Simulation summary

r²SCAN+rVV10 gives an ordinary near-interface As–As bond in Al2O3/In0.5Ga0.5As(001) (As-terminated substrate) (1.2 Å into the In0.5Ga0.5As from interface 1, the upper As-terminated (001) face of In0.5Ga0.5As against Al2O3, total charge 0, reaction: among the atoms of As-As + NH3, a step that breaks As-Al, O-Al and N-H and forms As-H) (remark: one path at one site in one model; a more direct path may be much lower; the products have a lower arrangement; not checked against measurements) an activation energy of the reverse reaction of 1.01 eV.